Computed values

Ru(0001), with a quarter layer of O in hcp hollows (2×2), recoil ejection of O from the surface, kick 50° from the outward normal at a random open azimuth to the O atom, which has 3 O-Ru bonds to the surface and is outermost, 1.01 nm² cell at 0 K, one trajectory after a recoil of 13.49 eV by r2SCAN molecular dynamics -> O kinetic energy perpendicular to the surface at 6.48 fs 4.48 eV, O kinetic energy perpendicular to the surface at 14.29 fs 2.45 eV, O kinetic energy perpendicular to the surface at 25.42 fs 1.17 eV, O kinetic energy perpendicular to the surface at 41.81 fs 0.60 eV, O kinetic energy perpendicular to the surface at 60.58 fs 0.50 eV
OCH3-bearing α-cristobalite SiO2(101), 4.9 per nm², recoil ejection of O from the surface, 1.63 nm² slab at 0 K, O launched at 12.02 eV along the outward normal from 3.31 Å below the top atom, 2 bonds to substrate Si, single run by r2SCAN molecular dynamics -> O kinetic energy perpendicular to the surface at 75.94 fs 0.49 eV, O kinetic energy perpendicular to the surface at 96.94 fs 0.46 eV, O kinetic energy perpendicular to the surface at 119.44 fs 0.46 eV, O kinetic energy perpendicular to the surface at 140.44 fs 0.45 eV